Within a mean-field microkinetic model on RPBE//rev-vdW-DF2 (worse than guessing on published processes), thermal ALD of RuAl on Al/Ru-terminated RuAl(110) from Ru(EtCp)2, then Al(CH3CH(CH2)CH3)3 (doses: 10 Pa for 2 s then 100 Pa for 10 s, with 5 s purges) (remark: this model missed its lab check; the model has no sink for the precursor's carbon, so any that stays limits growth; no growth of RuAl, with solid C favoured; that may be false, as this functional puts deposition too far uphill) is found to have a net growth per cycle (GPC) of Al at 300 °C of 0.0088 atoms/nm², a net growth per cycle (GPC) of Ru at 300 °C of 0.00 atoms/nm², a net growth per cycle (GPC) of Al at 400 °C of 0.025 atoms/nm² and a net growth per cycle (GPC) of Ru at 400 °C of 0.00 atoms/nm².